First-principles data

formula; space group; case; theory; remark; result
rhombohedral Mn23Be6 intermetallic; R3m, no. 160; -; r2SCAN meta-GGA; -; "shear modulus μ 69 GPa; Young's modulus of elasticity 162 GPa"
monoclinic calcium ruthenium technetium oxide (Ca2RuTcO6); P2_1/c, no. 14; -; HSE06 hybrid DFT; -; computed minimum direct band gap 1.46 eV
Ba2Mn3CuAs3Te; P4/nmm; -; r2SCAN meta-GGA; -; bulk modulus K 50 GPa
CsEu2F7; C2/m; (20-1) surface; r2SCAN+rVV10; -; surface energy σ 0.49 J m⁻²
rhombohedral calcium iron oxide (Ca2Fe6O11); R-3m, no. 166; -; HSE06 hybrid DFT; -; ΔH_f -1.97 eV/atom
hexagonal calcium nickel zinc phosphide (Ca2NiZn2P3); P6_3/mmc, no. 194; -; r2SCAN meta-GGA; the magnetic order is undecided; "maximum on-site magnetic moment 0.25 μ_B; μ_0M_s 0.02 T; spin polarization ratio at the Fermi energy (absolute value) 55 %; energy change from FM to the most stable non-FM ordering 0.0 meV per magnetic atom"
Mg2MnAl2; I4/mmm; -; r2SCAN meta-GGA; -; ΔH_f -0.09 eV/atom
K16LiV8Mn7H48; P-3m1; -; r2SCAN+rVV10; -; atomic volume 12.7 Å³/atom